Within ωB97X-D3(BJ), gaseous RuBr(CO)3⁺ (singlet, cation of: bromotricarbonylruthenium) is found to have a largest C-Ru-C angle of 91 degrees.